* monoclinic Cd3Hg2Se2Te3 (#8), (010)-oriented surface, 9.0 Å thin film: HSE surface energy 0.2 J/m2
* copper molybdate-III (#2), (010)-oriented surface, 14.5 Å thin film: r²SCAN (remark: not the ground state) surface energy 0.9 J/m2
* hexagonal Ca3Ag3AsSb2 (#189), (10-10)-oriented surface, 6.3 Å thin film: HSE (remark: doubtful: it includes the strain energy of another functional's geometry) surface energy 0.9 J/m2
* tetragonal Ta2NbGa2 (#127), (100)-oriented surface, 6.8 Å thin film: r²SCAN surface energy 2.8 J/m2
* trigonal SrLaCu2As2 (#164), (11-20)-oriented surface, 4.2 Å thin film: GGA-PBEsol surface energy 1.1 J/m2
* monoclinic CoRhAs2 (#11), (010)-oriented surface, 5.3 Å thin film: r2SCAN+rVV10 (remark: doubtful: it includes the strain energy of another functional's geometry) surface energy 1.6 J/m2
* tetragonal Ti5Se4 (#87), (110)-oriented surface, 20.3 Å thin film: OFR2 (remark: doubtful: it includes the strain energy of another functional's geometry) surface energy 0.6 J/m2
* orthorhombic MoMn2B4 (#71), (100)-oriented surface, 6.0 Å thin film: GGA-PBEsol surface energy 3.4 J/m2
* trigonal SrOs2O6 (#162), (10-11)-oriented surface, 3.4 Å thin film: r²SCAN surface energy 0.7 J/m2
* orthorhombic K2PtAs2 (#63), (100)-oriented surface, 9.5 Å thin film: PET-OMAD-S (machine-learned potential) surface energy 0.3 J/m2
* InAl2N3 (Cc), (010) surface, 14.6 Å film: SG4 (remark: doubtful: it includes the strain energy of another functional's geometry) surface energy 2.0 J/m2
* orthorhombic ZrNb2C3 (#71), (010)-oriented surface, 9.0 Å thin film: HSE (remark: doubtful: it includes the strain energy of another functional's geometry) surface energy 1.5 J/m2